Compound & Space group & Case & Functional & Remark & Result \\
\hline
BAs & F$\bar{4}$3m, #216 & Fe_B at the As core of the 30° Shockley partial dislocation, Burgers vector 1/6⟨112⟩, line along ⟨110⟩, glide plane (111), core structure: glide set, with its core atoms paired along the line, one defect per 13.5 Å of line & r2SCAN & this method missed its lab check in Si; the core shifts or is rebuilt, so it depends on the defects' spacing; includes the potential of a charged line, which depends on the cell & binding energy to the dislocation (positive = attractive) at a Fermi level 0.11 eV above the VBM 1.08 eV; binding energy to the dislocation (positive = attractive) at a Fermi level 0.7 eV above the VBM 1.68 eV \\
Si–O scission in Si(OH)F$_{2}$-OH(aq) by F⁻(aq) & - & 3 extra explicit H2O, [etchant] = 1 M, associative pathway & LC-ωPBE-D3(BJ)/SMD//B3LYP-D4 & this method missed its lab check; in ωB97M-V/SMD it lies below a neighboring minimum, so is no barrier from that side & Gibbs free energy of TS2 (2 H transfers) relative to the separated reactants at 25 °C 66.8 kJ mol⁻¹; Gibbs free energy of TS3 (Si-O bond cleavage and H transfer) relative to the separated reactants at 25 °C 70.8 kJ mol⁻¹ \\
gas-phase oxidative addition of HBr to Ru(C$_{6}$H$_{6}$) to form RuH(C$_{6}$H$_{6}$)Br & - & - & PW6B95-D3(BJ)//ωB97X-D3(BJ) (ωB97X-V for some structures) & the same calculation in ωB97M-V missed its lab check on transition metals' reaction enthalpies & enthalpy of reaction at 298 K -240.3 kJ mol⁻¹ \\
Si & - & defect pair of cobalt in an interstitial position and zinc on a lattice site, lowest-energy configuration for each charge state & DD-r2SCAN & - & V$_{rel}$ (q = -1, E$_{F}$ = VBM) 3.3 Å^3; Ω$_{rel}$ for q = -1 with E$_{F}$ at the conduction-band minimum 6.1 Å^3; formation energy shift per percent of tensile biaxial (001) strain, q = -1, at E$_{F}$ = E$_{V}$ -26 meV/%; rate of change of the formation energy with uniaxial-stress tensile strain along [110], q = -1, Fermi energy at the valence band edge, lowest value over orientations -21 meV/%; formation energy change per unit tensile strain under [110] uniaxial stress, highest value over orientations, q = -1, E$_{F}$ at the valence band maximum -4 meV/% \\
Ir & Fm$\bar{3}$m, #225 & rhodium on a lattice site & optB86b-vdW on r2SCAN geometries & not checked against measurements & solution energy of Rh relative to bulk Rh -0.09 eV \\
hydroxyl-terminated α-Al$_{2}$O$_{3}$(0001) (15.3 μ-OH/nm²) & - & band of the Mo-F stretch of F bonded to Mo (one mode per cell) at the reacting site after the step O-H* + (O)2MoF4* → (O)3MoF3* + HF (earlier: MoF6 binds at O-H and loses F as HF, then the grafted group loses F as HF to another O-H), in-plane cell area of 1.4 nm² & PBEsol & not checked against measurements; the product may have lower forms; less sure, as it couples to atoms that were held; rough, from few k-points & in-plane infrared intensity I$_{x}$ + I$_{y}$ per cell 210 km/mol \\
EtSH adsorbed on AlN(10-10), with one NH2 on each top Al and one H on each top N & - & adsorbed as the whole molecule, 1.08 per square nanometre & r2SCAN+rVV10 & - & E$_{def}$,surf 0.02 eV; distortion energy of the adsorbate, E$_{dist}$,ads 0.01 eV; ΔE$_{int}$ of the deformed adsorbate and slab -0.50 eV; adsorption energy contribution from nonlocal vdW correlation -0.24 eV \\
amorphous Ga-Zn oxide (Ga:Zn = 1:5) & - & Zn atom (bonded to 4 O; 2.81 Å from the defect) at an O vacancy (charge +2; the missing O was bonded to 1 Ga and 2 Zn; nearest metals Zn at 2.0 Å, Zn at 2.7 Å, Ga at 2.7 Å, Zn at 2.8 Å and Zn at 3.0 Å) & r2SCAN & such values missed their lab check; a learned potential made the glass; includes a lasting rearrangement of the glass & nuclear quadrupole coupling constant C_Q of ⁶⁷Zn -22.9 MHz; EFG asymmetry parameter η 0.83 \\
3C-SiC & F$\bar{4}$3m, #216 & gold incorporated on the silicon sublattice, neutral defect with 3 unpaired electrons & HSE06 (partly with r2SCAN force constants) + T-matrix & not checked against measurements; leaves out scattering by the defect's spin or reorientation; from a small supercell, whose images affect the defect strongly & lowest resonance frequency of phonon scattering from scattering phase shifts, sharp and broad resonances alike 3.0 THz \\
vacancy-compensated La-doped Hf$_{0.25}$Zr$_{0.75}$O$_{2}$ (monoclinic, P21/c) with 12.5% La on cation sites and 3.12% vacancies on O sites & - & σ = 0, single SQS configuration, Zr$_{21}$Hf$_{7}$La$_{4}$O$_{62}$ & HSE06 & - & mean static dielectric constant at fixed strain 20.1; smallest principal component of the clamped static dielectric tensor 17.5; intermediate principal value of the clamped static dielectric tensor 20.5; largest eigenvalue of the static dielectric tensor at fixed strain 22.2 \\
zero-bias MIM junction of FE HfO$_{2}$(001) (Pca2_1) with Mo(110) on both sides & - & 8 cation planes thick, bcc Mo strained to fit the film, abrupt single-domain model, polarization counted from cubic fluorite, with 1 O added for each outermost cation at its top interface, at the bottom electrode & RPBE on r2SCAN+rVV10 geometries & the same calculation in r2SCAN+rVV10 missed its lab check; includes any change in the interface's bonding & switching-induced shift of the electron injection barrier (P away from minus toward the electrode) -0.43 eV \\
V_O filled by one H in amorphous In-W-O, In:W = 5:1 & - & total charge +1, H lying 2.60 Å from the closest O and forming bonds of 1.91, 2.22 and 2.41 Å to In & r2SCAN & a learned potential made the glass; this method's wavenumbers just missed their lab check & highest harmonic wavenumber of H 1230 1/cm; Bader net charge on hydrogen -0.50 e \\